Simulation summary

| Formula | Symmetry | System | Functional | Remark | Smallest-magnitude principal component of the Ir-193 HFC tensor [MHz] | Principal value of A(¹⁹³Ir) of intermediate magnitude [MHz] | Principal value of A(¹⁹³Ir) with the largest magnitude [MHz] |
|---|---|---|---|---|---|---|---|
| alpha-quartz SiO2 | P3221 | Ir on Si's site, charge -3, spin 1, about C1 symmetry, nucleus: Ir with 4 O at 1.91 to 2.18 Å and 1 Si at 2.23 Å, part of the defect and with the most spin | HSE06 | transition-metal guests' couplings missed their lab check; the ground state is unsure; much of the isotropic part may be the PAW potential's error; the PAW potential made test molecules' isotropic parts too large; the orbital term is left out, and may be large; the isotropic part lacks core polarization; in a test radical the isotropic part was over 25% off the all-electron value | 63.4 | 92.9 | 119 |